Simulation summary

compound  space group  theory  result
Sc5Ge2Bi2  Cmce  DFT (r2SCAN)  quadrupole coupling size (Bi) 112 MHz; highest NQR line (Bi) 18.0 MHz
TlLiNaCl₃  P2₁/m  r2SCAN+rVV10  quadrupole coupling size (Li) 0.048 MHz; highest NQR line (Li) 0.024 MHz; field gradient Vzz (Tl) 5.05 ×10²¹ V/m²; field gradient's asymmetry (Tl) 0.80